Computed values

Within DFT (r2SCAN), GdDyO2(OH)2 (Pm) is found to have an electron effective mass along b of 0.49 m0, an effective electron mass in the a direction of 0.63 m0 and an electron effective mass perpendicular to the ab plane of 0.71 m0.
Within DFT (r2SCAN), CoRhTe4 (P21/c) is found to have a dNN(Co–Te) of 2.66 Å and a dNN(Rh–Te) of 2.68 Å.
C16H26Cl2N4O4Pt (P-1) was studied in r2SCAN+rVV10, where its electron effective mass in a direction tilted 5 degrees from the c axis equals 1.6 m0, its effective mass of electrons at an angle of 19° to the crystallographic b axis equals 16 m0 and its conduction-band effective mass 2° off the bc-plane normal equals 38 m0.
CoNi₂Pt (Cm) was studied in DFT (r2SCAN), where its ħω_p equals 5.71 eV, its √⟨v_F²⟩ equals 3.89 ×10⁵ m/s, its ρλ equals 7.76 ×10⁻¹⁶ Ω m², its min. plasma freq. equals 5.15 eV, its max. plasma freq. equals 6.40 eV and its figure of merit ρλ along the optimal transport axis equals 5.90 ×10⁻¹⁶ Ω m².
FrYS4 (P4/nbm) was studied in hybrid DFT (HSE06), where its computed minimum direct band gap equals 2.00 eV, its computed band gap in the presence of spin-orbit coupling equals 2.00 eV and its computed SOC-corrected minimum direct gap equals 2.00 eV.
MgIn4 (P4/mmm) was studied in DFT (r2SCAN), where its perceptual lightness L* equals 96, its redness (a*) equals 0.00, its colour coordinate b* equals 0.00 and its chroma (C*ab) equals 0.00.
Within DFT (r2SCAN), LaCuGe (P6₃/mmc) is found to have a La 5d contribution to N(EF) in states per eV per La atom of 0.36, a La 4f contribution to N(EF) in states per eV per La atom of 0.019, a Cu 3d contribution to N(EF) in states per eV per Cu atom of 0.040, a Ge 4s contribution to N(EF) in states per eV per Ge atom of 0.002 and a Ge 4p contribution to N(EF) in states per eV per Ge atom of 0.088.
Within DFT (r2SCAN), Ba6PdPtAu (P-31c) is found to have a formation enthalpy of -0.6 eV per atom.
Within DFT (r2SCAN), La₂Pd₂O₇ (Fd-3m) is found to have an occupation n_5d per La atom of 1.1, an occupied La 5d band center relative to the valence band maximum of -3.01 eV, an occupation n_4f per La atom of 0.2, an occupied La 4f band center relative to the valence band maximum of -2.02 eV, an occupation n_4d per Pd atom of 7.9 and an occupied Pd 4d band center relative to the valence band maximum of -3.51 eV.
Within DFT (r2SCAN), Ca2Cu3Ge (P63/mmc) is found to have a density of states at the Fermi energy of 0.44 per eV per atom.
BaSi₇N₁₀ (Pc) was studied in DFT (r2SCAN), where its elastic constant C44 equals 100 GPa, its elastic constant C55 equals 118 GPa, its elastic constant C66 equals 118 GPa, its elastic constant C15 equals -15.1 GPa, its elastic constant C25 equals -17.6 GPa and its elastic constant C35 equals -10.0 GPa.
Hf₅S₈ (C2/m) was studied in DFT (r2SCAN), where its avg. Im ε_inter for λ from 800 to 2500 nm equals 14.